Computed values

L10 NiFe (space group P4/mmm, #123) by PW91 → calculated band gap E_g 0.00 eV
AgInTe2 (space group I-42d) by PET-OMat-S (machine-learned potential) → formation energy per atom -0.30 eV/atom [observed: formation enthalpy -123 kJ/mol]
Ce1 La1 S1 Se1 Ta2 (space group P4mm, #99), 1:1 superlattice by LDA → average volume per atom 23.6 Å³/atom
molybdenum diselenide, two-dimensional crystal, bilayer, one layer rotated by 180°, Se at the hollow site by vdW-DF → calculated lowest direct band-gap energy E_dir 1.526 eV